{"compound": "orthorhombic Pb2SnSSe2", "space_group": "Imm2, orthorhombic", "system": "(010) surface, 12.0 Å thick film", "method": "PBEsol", "E_surf [J m-2]": 0.21}
{"compound": "orthorhombic Ba2MgZn3Ga4", "space_group": "C222, orthorhombic", "system": "gold atom occupying a zinc lattice site (5-fold site), 1 out of 9", "method": "r²SCAN", "density of electronic states g(E) within roughly 0.4 eV on either side of the Fermi level [states/eV per atom]": 0.488}
{"compound": "ZrTi2In5", "space_group": "I4/mmm", "system": "neutral Ti vacancy, 32-atom cell, from the pure elements", "method": "LDA", "remark": "doubtful: it includes the strain energy of another functional's geometry", "E_form [eV]": 1.22}
{"compound": "tetragonal Cr2MoAu12", "space_group": "I4/m, tetragonal", "method": "r²SCAN", "crystallographic density Dx [g/cc]": 16.52, "mean nearest-neighbor separation [Å]": 2.856, "a-axis lattice constant [Å]": 6.507, "lattice parameter c [Å]": 12.17, "mean nearest-neighbour (NN) distance of chromium for a coordination number of 12 [Å]": 2.889, "mean nearest-neighbour (NN) distance of molybdenum for a coordination number of 12 [Å]": 2.884}
{"compound": "Cu3AuIn8", "space_group": "P422", "method": "PET-MAD-S 1.6 (machine-learned potential)", "compression modulus [GPa]": 64}
{"compound": "monoclinic Sr2ZnPBi", "space_group": "P2_1/m, monoclinic", "system": "(010) surface, 6.7 Å thick film", "method": "N12", "conduction band minimum below the vacuum level [eV]": 2.77}
{"compound": "D019 trititanium aluminide", "measured": "a = 5.77, c = 4.62 Å (DO19), density 4.2 g/cm³", "method": "r²SCAN", "a-axis lattice constant [Å]": 5.746, "lattice parameter c [Å]": 4.631, "crystallographic density Dx [g/cc]": 4.278, "mean nearest-neighbor separation [Å]": 2.809, "minimum distance between any two atoms [Å]": 2.804}
{"compound": "trigonal PtNi3Si5", "space_group": "P3m1, trigonal", "system": "cobalt atom occupying a nickel lattice site (next to 1 Pt and 7 Si), 1 out of 12", "method": "PET-OMat-S (machine-learned potential)", "energy of substitution [eV]": -0.10}
{"compound": "BaAg2Bi2", "space_group": "Cmme", "method": "mBEEF", "density of electronic states g(E) within roughly 0.4 eV on either side of the Fermi level [states/eV per atom]": 0.296}
{"compound": "NaMn3O6", "space_group": "C2/m", "system": "(010) surface, 16.9 Å film", "method": "HSE06", "largest atomic spin magnetic moment [μB]": 3.384}
{"compound": "tetragonal Na2BeGeSe4", "space_group": "I-4, tetragonal", "method": "HSE06", "computed energy gap [eV]": 3.06}
{"compound": "hexagonal Hf3Cu4Ge2", "space_group": "P-62m, hexagonal", "method": "PBEsol", "computed energy gap [eV]": 0.00}